Simulation summary

## the reaction MoCp(CO)2(NO)(g) + 14/5 CH3OH(g) → Mo(s) + 3/5 CpH(g) + 29/5 HCHO(g) + HCN(g)
rev-vdW-DF2 results
remark: this method missed its lab check, putting depositions too far uphill
reaction energy (electronic): 5.30 eV
ΔG at 200 °C with each gas at 1 bar: 2.16 eV
ΔG at 300 °C with each gas at 1 bar: 1.62 eV
ΔG at 400 °C with each gas at 1 bar: 1.09 eV

## the reaction Ru(MeCp)2(g) + 12 (CH3)2NNH2(g) → Ru(s) + 12 CH3NCH2(g) + 12 HCN(g) + 19 H2(g)
rev-vdW-DF2 results
remark: this method missed its lab check, putting depositions too far uphill
reaction energy (electronic): 22.23 eV
ΔG at 200 °C with each gas at 1 bar: -4.38 eV
ΔG at 300 °C with each gas at 1 bar: -8.76 eV
ΔG at 400 °C with each gas at 1 bar: -13.19 eV